Calculated properties

Crystal; Method; Hopping barrier [eV]
B hopping along Si¹⁺-Si¹⁺-O at a Si(110)/SiO2 interface, model A (entry 29: Si-Si 2.38 Å, Si-O-Si 143°); r2SCAN (VASP, relaxed, mesh: 4, test path: True); 1.30
carbon diffusion step along Si(2+)-O-Si(4+) at a rough SiO2-on-Si(001) interface (across 26, Si-O-Si angle 159 degrees); HSE06 (VASP, on relaxed structures, arrangements: 3, mesh: 1, relaxer: hse06); 0.29
Se migration along Si⁴⁺-O-Si⁴⁺ in amorphous SiO2 (model B, across site 16, Si-O-Si angle 130°) under -2.1% strain; PET-MAD (a learned potential, repeats: 2x2x1); 1.05
S hop across Si-O-Si unit no. 28 (140°), along Si(IV)-O-Si(IV), in SiO2 glass (model A); HSE06 (CP2K, on relaxed structures, auxiliary basis: admm-tz2p, cutoff ry: 1200, force limit: 0.02); 0.78